Formula; Symmetry; Theory; Formation energy per atom [eV atom⁻¹]
Br₆CaCsNp; P3̄1c; r2SCAN+rVV10; -2.06
YbSnF6; R-3; DFT-r2SCAN; -3.26
Ag₂BaS₂Se₂Si; C2; r2SCAN+rVV10; -0.99
InMgNY₂; P4/mmm; DFT-r2SCAN; -1.01
AsCsPo₂; R3̄m; r2SCAN+rVV10; -0.34
Mg₂Pt₉Y; P4/mmm; DFT-r2SCAN; -0.76
C₁₀H₁₉Cl₂N₅O₂; P1̄; r2SCAN+rVV10; -0.36
Ga₃Ge; I4/mmm; DFT-r2SCAN; 0.24
Fe₂GaRh₅; Pbam; DFT-r2SCAN; -0.29
NbW₂; I4/mmm; DFT-r2SCAN; -0.06
C₁₈H₁₅CrNO₃; P1̄; r2SCAN+rVV10; -0.14
ErNaS₂; R3̄m; DFT-r2SCAN; -2.15